Calculated properties

InSbGeTe₄ (R3m, No. 160), +2% biaxial strain in (0001), no Poisson relaxation
functional: rVV10
energy relative to the unstrained cell: 7.135 meV/atom
mean in-plane stress, positive in tension: 1.716 GPa

B-type scandium(III) oxide, -0.75% uniaxial deformation along [001]
functional: r²SCAN
energy relative to the unstrained cell: 0.600 meV/atom
uniaxial stress, positive in tension: -2.333 GPa

AuScO₂ (R-3m, No. 166), +3% biaxial strain in (0001), no Poisson relaxation
functional: MACE-MPA-0+D3(BJ) (machine-learned potential)
energy relative to the unstrained cell: 18.72 meV/atom
mean in-plane stress, positive in tension: 6.866 GPa

zircon-type lutetium orthovanadate (I4₁/amd, No. 141), +2% uniaxial deformation along [110]
functional: GGA-PBEsol
energy relative to the unstrained cell: 1.212 meV/atom
uniaxial stress, positive in tension: 1.561 GPa